DFT results

r2SCAN predicts that a Zn atom (bonded to 4 O; 3.53 Å from the defect) at an O vacancy holding two H (charge +2; as one H on metal and a hydroxyl; the missing O was bonded to 3 In and 1 Zn; nearest metals In at 2.0 Å, Zn at 2.1 Å, In at 2.3 Å, In at 2.7 Å and Ga at 3.1 Å) in a-InGaZnO (In:Ga:Zn = 4:2:3) (remark: not checked against measurements; a learned potential made the glass; without the cell's charged background, about 0.2 eV higher per unit of positive charge; with the core hole its sign may differ) has a Zn 1s binding energy shift in the initial-state approximation, relative to the Zn mean in the pristine film of 0.18 eV and a defect-induced initial-state shift in the Zn 1s binding energy of the same atom of -0.11 eV. r2SCAN predicts that a Zn atom (bonded to 4 O; 3.76 Å from the defect) at interstitial H (charge -1; as H on metal; nearest metals In at 1.9 Å, In at 2.0 Å, In at 3.6 Å, In at 3.7 Å and In at 3.7 Å) in a-InGaZnO4 at a low density of 5.53 g/cm³ (remark: not checked against measurements; a learned potential made the glass; usually not the lowest form at this charge; without the cell's charged background, about 0.2 eV higher per unit of positive charge; with the core hole its sign may differ) has a Zn 1s binding energy shift in the initial-state approximation, relative to the Zn mean in the pristine film of 0.30 eV and a defect-induced initial-state shift in the Zn 1s binding energy of the same atom of 0.03 eV. r2SCAN predicts that a Zn atom (bonded to 4 O; 2.59 Å from the defect) at interstitial H (charge +1; as a hydroxyl; nearest metals Ga at 2.5 Å, Zn at 2.6 Å, Zn at 2.6 Å, Ga at 2.7 Å and In at 2.7 Å) in a-InGaZnO (In:Ga:Zn = 1:1:2) (remark: not checked against measurements; a learned potential made the glass; without the cell's charged background, about 0.2 eV higher per unit of positive charge; with the core hole its sign may differ) has a Zn 1s binding energy shift in the initial-state approximation, relative to the Zn mean in the pristine film of -0.24 eV and a defect-induced initial-state shift in the Zn 1s binding energy of the same atom of 0.36 eV. r2SCAN predicts that a Zn atom (bonded to 4 O; 3.46 Å from the defect) (the higher in shift of 2 such) at an O vacancy holding one H (charge +1; as H on metal; the missing O was bonded to 2 In and 1 Zn; nearest metals Zn at 1.8 Å, In at 2.1 Å, Zn at 2.7 Å, In at 2.7 Å and Zn at 2.9 Å) in a-In-Zn-O (cation ratio In:Zn = 1:3) (remark: not checked against measurements; a learned potential made the glass; includes a lasting rearrangement of the glass; without the cell's charged background, about 0.2 eV higher per unit of positive charge; with the core hole its sign may differ) has a Zn 1s binding energy shift in the initial-state approximation, relative to the Zn mean in the pristine film of 0.30 eV and a defect-induced initial-state shift in the Zn 1s binding energy of the same atom of 0.11 eV. r2SCAN predicts that a Zn atom (bonded to 5 O; 2.49 Å from the defect) at interstitial H (charge +1; as a hydroxyl; nearest metals In at 2.3 Å, Zn at 2.5 Å, In at 2.6 Å, Zn at 3.0 Å and In at 3.1 Å) in a-InGaZnO (In:Ga:Zn = 2:1:3) (remark: not checked against measurements; a learned potential made the glass; without the cell's charged background, about 0.2 eV higher per unit of positive charge; with the core hole its sign may differ) has a Zn 1s binding energy shift in the initial-state approximation, relative to the Zn mean in the pristine film of -0.40 eV and a defect-induced initial-state shift in the Zn 1s binding energy of the same atom of -0.14 eV. r2SCAN predicts that a Zn atom (bonded to 4 O; 3.15 Å from the defect) at interstitial H (charge +1; as a hydroxyl; nearest metals Zn at 2.4 Å, In at 2.5 Å, Ga at 2.5 Å, Ga at 2.5 Å and Zn at 2.6 Å) in amorphous In-Ga-Zn oxide (In:Ga:Zn = 2:1:2) (remark: not checked against measurements; a learned potential made the glass; without the cell's charged background, about 0.2 eV higher per unit of positive charge; with the core hole its sign may differ) has a Zn 1s binding energy shift in the initial-state approximation, relative to the Zn mean in the pristine film of 0.60 eV and a defect-induced initial-state shift in the Zn 1s binding energy of the same atom of 0.19 eV. r2SCAN gives a Zn atom (neighbours O at 1.91, 1.91 and 2.06 Å; H at 1.64 Å; nearest metal Ga at 3.01 Å; 1.64 Å from the defect) at an O vacancy holding one H (charge -1; as H on metal; the missing O was bonded to 3 In and 1 Zn; nearest metals Ga at 1.7 Å, In at 1.7 Å, In at 2.5 Å, In at 2.9 Å and Zn at 3.2 Å) in a-InGaZnO (In:Ga:Zn = 4:1:1) (remark: not checked against measurements; a learned potential made the glass; metals trap two of the electrons, and in HSE06 such forms are almost never as stable as charge +1; without the cell's charged background, about 0.2 eV higher per unit of positive charge; with the core hole its sign may differ) a Zn 1s binding energy shift in the initial-state approximation, relative to the Zn mean in the pristine film of 0.04 eV and a defect-induced initial-state shift in the Zn 1s binding energy of the same atom of 0.43 eV. r2SCAN predicts that a Zn atom (bonded to 4 O; 3.58 Å from the defect) at interstitial H (charge -1; as a hydroxyl; nearest metals Zn at 2.5 Å, In at 2.6 Å, In at 2.7 Å, Zn at 2.8 Å and In at 2.8 Å) in a-In-Zn-O (cation ratio In:Zn = 1:1) (remark: not checked against measurements; a learned potential made the glass; it may ionize in a larger cell; metals trap two of the electrons, and in HSE06 such forms are almost never as stable as charge +1; includes a lasting rearrangement of the glass; without the cell's charged background, about 0.2 eV higher per unit of positive charge; with the core hole its sign may differ) has a Zn 1s binding energy shift in the initial-state approximation, relative to the Zn mean in the pristine film of -0.05 eV and a defect-induced initial-state shift in the Zn 1s binding energy of the same atom of 0.09 eV. r2SCAN predicts that a Zn atom (bonded to 4 O; 3.83 Å from the defect) at an O vacancy (charge +2; the missing O was bonded to 2 In and 2 Zn; nearest metals Zn at 2.3 Å, In at 2.6 Å, Zn at 2.8 Å, In at 2.8 Å and Ga at 3.1 Å) in a-InGaZnO (In:Ga:Zn = 5:1:3) (remark: not checked against measurements; a learned potential made the glass; includes a lasting rearrangement of the glass; without the cell's charged background, about 0.2 eV higher per unit of positive charge; with the core hole its sign may differ) has a Zn 1s binding energy shift in the initial-state approximation, relative to the Zn mean in the pristine film of 0.12 eV and a defect-induced initial-state shift in the Zn 1s binding energy of the same atom of 0.13 eV. r2SCAN predicts that a Zn atom (bonded to 4 O; 2.50 Å from the defect) at an O vacancy holding one H (charge +1; as H on metal; the missing O was bonded to 2 Ga and 1 Zn; nearest metals Ga at 1.8 Å, Zn at 1.9 Å, Zn at 2.5 Å, Ga at 3.2 Å and Zn at 3.6 Å) in a-Ga-Zn-O (cation ratio Ga:Zn = 1:2) (remark: not checked against measurements; a learned potential made the glass; includes a lasting rearrangement of the glass; without the cell's charged background, about 0.2 eV higher per unit of positive charge; with the core hole its sign may differ) has a Zn 1s binding energy shift in the initial-state approximation, relative to the Zn mean in the pristine film of 0.68 eV and a defect-induced initial-state shift in the Zn 1s binding energy of the same atom of 0.63 eV. r2SCAN predicts that a Zn atom (bonded to 3 O and 1 H; to 4 O without the defect; 1.75 Å from the defect) at an O vacancy holding one H (charge +1; as H on metal; the missing O was bonded to 1 Ga and 3 Zn; nearest metals Ga at 1.7 Å, Zn at 1.9 Å, Zn at 2.5 Å, Zn at 2.6 Å and Zn at 3.2 Å) in a-InGaZnO (In:Ga:Zn = 1:1:4) (remark: not checked against measurements; a learned potential made the glass; includes a lasting rearrangement of the glass; without the cell's charged background, about 0.2 eV higher per unit of positive charge; with the core hole its sign may differ) has a Zn 1s binding energy shift in the initial-state approximation, relative to the Zn mean in the pristine film of 0.67 eV and a defect-induced initial-state shift in the Zn 1s binding energy of the same atom of 0.72 eV. r2SCAN predicts that a Zn atom (bonded to 4 O; 3.86 Å from the defect) at interstitial H (charge -1; as H on metal; nearest metals Ga at 1.6 Å, Ga at 2.1 Å, Ga at 2.9 Å, Zn at 3.1 Å and Zn at 3.2 Å) in a-Ga-Zn-O (cation ratio Ga:Zn = 2:1) (remark: not checked against measurements; a learned potential made the glass; usually not the lowest form at this charge; includes a lasting rearrangement of the glass; without the cell's charged background, about 0.2 eV higher per unit of positive charge; with the core hole its sign may differ) has a Zn 1s binding energy shift in the initial-state approximation, relative to the Zn mean in the pristine film of 0.46 eV and a defect-induced initial-state shift in the Zn 1s binding energy of the same atom of -0.01 eV. r2SCAN gives a Zn atom (bonded to 4 O; 3.44 Å from the defect) at an O vacancy (charge +2; the missing O was bonded to 1 Ga and 3 Zn; nearest metals Zn at 1.9 Å, Zn at 2.4 Å, Ga at 2.8 Å, Zn at 3.0 Å and Zn at 3.1 Å) in amorphous In-Ga-Zn oxide (In:Ga:Zn = 1:3:6) (remark: not checked against measurements; a learned potential made the glass; without the cell's charged background, about 0.2 eV higher per unit of positive charge; with the core hole its sign may differ) a Zn 1s binding energy shift in the initial-state approximation, relative to the Zn mean in the pristine film of -0.11 eV and a defect-induced initial-state shift in the Zn 1s binding energy of the same atom of 0.13 eV.